{"compound": "monoclinic Nb2PtSe2S4", "space_group": "C2/m, monoclinic", "method": "r2SCAN+rVV10", "ε″ (interband, 0.5 eV)": 5.4, "ε″ (interband, 0.75 eV)": 3.5, "ε″ (interband, 1 eV)": 2.6, "ε″ (interband, 1.25 eV)": 3.5, "ε″ (interband, 1.5 eV)": 5.5, "ε″ (interband, 2 eV)": 5.8}
{"compound": "orthorhombic BaMg2Ga3", "space_group": "Cmcm, orthorhombic", "method": "r2SCAN", "ε″ (interband, 3 eV)": 12, "ε″ (interband, 5 eV)": 4.3}
{"compound": "ScTaAl2", "space_group": "P4/mmm", "method": "r2SCAN", "ε″ (interband, 3 eV)": 15, "ε″ (interband, 5 eV)": 7.4}
{"compound": "Pd4Au3Sb2", "space_group": "C2/m", "method": "r2SCAN", "ε″ (interband, 3 eV)": 9.5, "ε″ (interband, 5 eV)": 7.1}
{"compound": "tetragonal SrMg4Sn2", "space_group": "P4_2/mnm, tetragonal", "method": "r2SCAN", "ε″ (interband, 3 eV)": 16, "ε″ (interband, 5 eV)": 3.7}
{"compound": "MgMn2Ni9", "space_group": "P4/mmm", "method": "r2SCAN", "ε″ (interband, 0.5 eV)": 48, "ε″ (interband, 0.75 eV)": 46, "ε″ (interband, 1 eV)": 37, "ε″ (interband, 1.25 eV)": 34, "ε″ (interband, 1.5 eV)": 23, "ε″ (interband, 2 eV)": 31}
{"compound": "hexagonal CaLa2Au6", "space_group": "P6/mmm, hexagonal", "method": "r2SCAN", "ε″ (interband, 3 eV)": 5.3, "ε″ (interband, 5 eV)": 6.2}
{"compound": "Ti2Ni2Pt", "space_group": "P4/mbm", "method": "r2SCAN", "ε″ (interband, 0.5 eV)": 56, "ε″ (interband, 0.75 eV)": 49, "ε″ (interband, 1 eV)": 50, "ε″ (interband, 1.25 eV)": 30, "ε″ (interband, 1.5 eV)": 23, "ε″ (interband, 2 eV)": 20}
{"compound": "tetragonal Mo2FeGaN", "space_group": "P4/mmm, tetragonal", "method": "r2SCAN", "ε″ (interband, 0.5 eV)": 76, "ε″ (interband, 0.75 eV)": 46, "ε″ (interband, 1 eV)": 29, "ε″ (interband, 1.25 eV)": 26, "ε″ (interband, 1.5 eV)": 29, "ε″ (interband, 2 eV)": 28}
{"compound": "Y6PdZn5", "space_group": "Immm", "method": "r2SCAN", "ε″ (interband, 3 eV)": 11, "ε″ (interband, 5 eV)": 5.9}
{"compound": "KCuZrTe2Se", "space_group": "Cmcm", "method": "r2SCAN+rVV10", "ε″ (interband, 3 eV)": 4.5, "ε″ (interband, 5 eV)": 7.1}
{"compound": "monoclinic SrLaY2S4", "space_group": "P2/m, monoclinic", "method": "r2SCAN", "ε″ (interband, 3 eV)": 0.77, "ε″ (interband, 5 eV)": 3.6}
{"compound": "monoclinic CuIrS4", "space_group": "P2_1/c, monoclinic", "method": "r2SCAN", "ε″ (interband, 0.5 eV)": 13, "ε″ (interband, 0.75 eV)": 7.5, "ε″ (interband, 1 eV)": 8.5, "ε″ (interband, 1.25 eV)": 11, "ε″ (interband, 1.5 eV)": 14, "ε″ (interband, 2 eV)": 12}
{"compound": "monoclinic MgGa2Al6", "space_group": "C2/m, monoclinic", "method": "r2SCAN", "ε″ (interband, 0.5 eV)": 260, "ε″ (interband, 0.75 eV)": 117, "ε″ (interband, 1 eV)": 62, "ε″ (interband, 1.25 eV)": 42, "ε″ (interband, 1.5 eV)": 38, "ε″ (interband, 2 eV)": 27}
{"compound": "orthorhombic Sr2Pt2Sn", "space_group": "Immm, orthorhombic", "method": "r2SCAN", "ε″ (interband, 0.5 eV)": 31, "ε″ (interband, 0.75 eV)": 21, "ε″ (interband, 1 eV)": 22, "ε″ (interband, 1.25 eV)": 23, "ε″ (interband, 1.5 eV)": 18, "ε″ (interband, 2 eV)": 11}
{"compound": "orthorhombic FePd2", "space_group": "Immm, orthorhombic", "method": "r2SCAN", "ε″ (interband, 0.5 eV)": 26, "ε″ (interband, 0.75 eV)": 20, "ε″ (interband, 1 eV)": 23, "ε″ (interband, 1.25 eV)": 31, "ε″ (interband, 1.5 eV)": 28, "ε″ (interband, 2 eV)": 31}
{"compound": "orthorhombic Rh6Zn5As", "space_group": "Immm, orthorhombic", "method": "r2SCAN", "ε″ (interband, 0.5 eV)": 27, "ε″ (interband, 0.75 eV)": 22, "ε″ (interband, 1 eV)": 20, "ε″ (interband, 1.25 eV)": 17, "ε″ (interband, 1.5 eV)": 18, "ε″ (interband, 2 eV)": 19}
{"compound": "cubic yttrium trihydride", "method": "r2SCAN", "ε″ (interband, 3 eV)": 11, "ε″ (interband, 5 eV)": 5.8}
{"compound": "CrPt2Cu", "space_group": "P4/mmm", "method": "r2SCAN", "ε″ (interband, 0.5 eV)": 59, "ε″ (interband, 0.75 eV)": 51, "ε″ (interband, 1 eV)": 45, "ε″ (interband, 1.25 eV)": 29, "ε″ (interband, 1.5 eV)": 31, "ε″ (interband, 2 eV)": 29}
{"compound": "orthorhombic Ta3Nb3Ru2", "space_group": "Immm, orthorhombic", "method": "r2SCAN", "ε″ (interband, 0.5 eV)": 76, "ε″ (interband, 0.75 eV)": 66, "ε″ (interband, 1 eV)": 51, "ε″ (interband, 1.25 eV)": 42, "ε″ (interband, 1.5 eV)": 37, "ε″ (interband, 2 eV)": 25}
{"compound": "ScIr4Ga3", "space_group": "P4/mmm", "method": "r2SCAN", "ε″ (interband, 3 eV)": 18, "ε″ (interband, 5 eV)": 12}
{"compound": "CaSc4Pd5", "space_group": "P4/mmm", "method": "r2SCAN", "ε″ (interband, 3 eV)": 4.8, "ε″ (interband, 5 eV)": 12}
{"compound": "tetragonal Ta5WMn4", "space_group": "P4/mmm, tetragonal", "method": "r2SCAN", "ε″ (interband, 3 eV)": 26, "ε″ (interband, 5 eV)": 17}
{"compound": "monoclinic In8Bi3", "space_group": "C2/m, monoclinic", "method": "r2SCAN+rVV10", "ε″ (interband, 0.5 eV)": 159, "ε″ (interband, 0.75 eV)": 79, "ε″ (interband, 1 eV)": 48, "ε″ (interband, 1.25 eV)": 41, "ε″ (interband, 1.5 eV)": 39, "ε″ (interband, 2 eV)": 28}
{"compound": "trigonal La3Cu2Au", "space_group": "P-3m1, trigonal", "method": "r2SCAN", "ε″ (interband, 3 eV)": 7.5, "ε″ (interband, 5 eV)": 6.8}
{"compound": "tetragonal La4PtZn3", "space_group": "P4/mmm, tetragonal", "method": "r2SCAN", "ε″ (interband, 0.5 eV)": 51, "ε″ (interband, 0.75 eV)": 49, "ε″ (interband, 1 eV)": 42, "ε″ (interband, 1.25 eV)": 25, "ε″ (interband, 1.5 eV)": 22, "ε″ (interband, 2 eV)": 20}
{"compound": "orthorhombic Ti5Rh6Cu", "space_group": "Immm, orthorhombic", "method": "r2SCAN", "ε″ (interband, 3 eV)": 28, "ε″ (interband, 5 eV)": 11}
{"compound": "ScZn2", "space_group": "P63/mmc", "method": "r2SCAN", "ε″ (interband, 3 eV)": 8.7, "ε″ (interband, 5 eV)": 15}
{"compound": "monoclinic RhPtZn", "space_group": "Pm, monoclinic", "method": "r2SCAN", "ε″ (interband, 3 eV)": 12, "ε″ (interband, 5 eV)": 5.7}
{"compound": "cubic HfTiMoNi", "space_group": "F-43m, cubic", "method": "r2SCAN", "ε″ (interband, 0.5 eV)": 90, "ε″ (interband, 0.75 eV)": 72, "ε″ (interband, 1 eV)": 72, "ε″ (interband, 1.25 eV)": 48, "ε″ (interband, 1.5 eV)": 36, "ε″ (interband, 2 eV)": 23}
{"compound": "orthorhombic Ca2In6Ga", "space_group": "Cmmm, orthorhombic", "method": "r2SCAN", "ε″ (interband, 0.5 eV)": 86, "ε″ (interband, 0.75 eV)": 65, "ε″ (interband, 1 eV)": 49, "ε″ (interband, 1.25 eV)": 46, "ε″ (interband, 1.5 eV)": 39, "ε″ (interband, 2 eV)": 22}
{"compound": "monoclinic NiPtSb", "space_group": "P2_1/m, monoclinic", "method": "r2SCAN", "ε″ (interband, 0.5 eV)": 27, "ε″ (interband, 0.75 eV)": 26, "ε″ (interband, 1 eV)": 25, "ε″ (interband, 1.25 eV)": 25, "ε″ (interband, 1.5 eV)": 22, "ε″ (interband, 2 eV)": 18}